Within r2SCAN+rVV10, I2 La2 Ni1 Si1 (P3m1) is found to have a valence-band separation Ev1 − Ev2 of 0.00 eV.

Within r2SCAN meta-GGA, Mo2 S4 V1 (C2/c) is found to have a ΔE to next VB (same spin) of 0.01 eV.

Within r2SCAN+rVV10 shifted to the HSE06 gap, Cs1 Np1 Se3 Tl1 (P2₁/m) is found to have a static refractive index n(0) of 2.53, an electronic part of the relative permittivity (εel) of 6.41, an index of refraction at 589 nm of 3.10, a birefringence Δn at long wavelengths of 0.228, a birefringence at 589 nm of 0.582 and an E_onset (direct absorption, α = 1/μm) of 1.94 eV.

Within r2SCAN + spin-orbit coupling, Al6 Cr1 Hf1 (P4/mmm) is found to have a magnetic anisotropy energy density of -0.56 MJ/m³, an E_MAE of -0.45 meV per magnetic atom and a spin part of the magnetisation of 0.29 T.

Within r2SCAN meta-GGA, Al1 La1 N1 Pd1 (P4/nmm) is found to have a reflectance at a wavelength of 450 nm of 26 %, a reflectance at a wavelength of 550 nm of 29 %, a reflectance at a wavelength of 633 nm of 32 % and a reflectance at a wavelength of 650 nm of 33 %.

Within HSE06 hybrid DFT, Na1 Nb1 S2 (P6₃/mmc) is found to have a calculated bandgap energy of 1.12 eV.

Fe3Ni3Al2 (Pmmm) was studied in r2SCAN meta-GGA, where its nearest-neighbour Ni–Al distance equals 2.45 Å, its shortest Fe–Fe bond length equals 2.46 Å and its nearest-neighbour Fe–Ni distance equals 2.47 Å.

Within r2SCAN+rVV10, Ba4 O1 Sb1 Te1 (Cmcm) is found to have a Re(ε) at 633 nm of 6.9 and an imaginary relative permittivity (2nk) at 633 nm of 1.5.

Pt3 Se2 (R32) was studied in r2SCAN meta-GGA, where its DOS at EF equals 0.42 per eV per atom.

Ag1 In2 Li1 S4 (I4̄) was studied in r2SCAN meta-GGA, where its conduction-band effective mass equals 0.24 mₑ.

FeNiPd (I4mm) was studied in r2SCAN meta-GGA, where its incompressibility equals 188 GPa.

As1 Mg2 Pt8 (P4/mmm) was studied in r2SCAN meta-GGA, where its E_form equals -0.56 eV/atom.

Within r2SCAN meta-GGA, Au1 Ta2 Zn1 (Cmm2) is found to have a free-carrier plasma energy without interband screening of 5.38 eV, a lowest principal unscreened plasma frequency of 4.49 eV, an energy of the lowest-lying plasmon of 16.24 eV, a −ε1/ε2 at 633 nm of 0.23, a solar absorptivity of the opaque material of 37 % and a T_lum (film thickness 10 nm) of 24 %.

C1 Hf1 N1 Nb1 (R3m) was studied in r2SCAN meta-GGA, where its calculated band gap with SOC equals 0.00 eV.

Within r2SCAN meta-GGA, monoclinic NiCo₂Se₄ is found to have a bulk resistivity times mean free path along the axis where the product is largest of 72.2 ×10⁻¹⁶ Ω m².

Cu1 Hf4 Ni3 (Pmm2) was studied in r2SCAN meta-GGA, where its bulk resistivity times mean free path along the axis where the product is largest equals 25.4 ×10⁻¹⁶ Ω m².

Mn2 Ru1 Te6 (P3̄1m) was studied in r2SCAN+rVV10, where its number of electrons in occupied 5p states per Te atom equals 4.3 and its normalized first moment of the occupied Te 5p projected density of states about EF equals -3.06 eV.

Mg3RuO6 (R-3) was studied in r2SCAN meta-GGA, where its Ru 4d partial density of states at the Fermi level per eV per Ru atom equals 1.15 and its O 2p partial density of states at the Fermi level per eV per O atom equals 0.31.

Within r2SCAN meta-GGA, Hf1 N1 Ti1 (P3m1) is found to have a main component Vzz of the EFG tensor at Hf of -0.46 ×10²¹ V/m², an EFG asymmetry parameter η at the Hf site of 0.00, a magnitude of the Hf quadrupole coupling constant of 37.8 MHz, a highest-frequency Hf NQR line of 8.10 MHz, a main component Vzz of the EFG tensor at Ti of -1.51 ×10²¹ V/m² and an EFG asymmetry parameter η at the Ti site of 0.00.

SrPdZnSn2 (P4/nmm) was studied in r2SCAN meta-GGA, where its number of electrons in occupied 4d states per Pd atom equals 9.4, its normalized first moment of the occupied Pd 4d projected density of states about EF equals -3.38 eV, its number of electrons in occupied 3d states per Zn atom equals 10, its normalized first moment of the occupied Zn 3d projected density of states about EF equals -7.52 eV, its number of electrons in occupied 5s states per Sn atom equals 1.6 and its normalized first moment of the occupied Sn 5s projected density of states about EF equals -7.49 eV.

Pd4Pt4Al (I4/mmm) was studied in r2SCAN meta-GGA, where its volume-specific absorption cross-section σ_abs/V of a small sphere in H₂O (400–700 nm) equals 16 μm²/μm³ and its volume-specific absorption cross-section σ_abs/V of a small sphere in H₂O (700–1350 nm) equals 3.3 μm²/μm³.

C₁₈H₃₃N₃O₅ (P1) was studied in r2SCAN+rVV10, where its nearest-neighbour H–N distance equals 1.02 Å, its nearest-neighbour C–H distance equals 1.09 Å, its nearest-neighbour C–O distance equals 1.23 Å and its nearest-neighbour O–N distance equals 1.38 Å.

F9 O3 V4 (C2) was studied in r2SCAN+U, where its calculated bandgap energy equals 0.92 eV.

C3 Co3 Cr4 Sc2 (C2/c) was studied in r2SCAN meta-GGA, where its nearest-neighbour Cr–C distance equals 1.93 Å, its nearest-neighbour Sc–C distance equals 2.28 Å and its shortest Co–Co bond length equals 2.52 Å.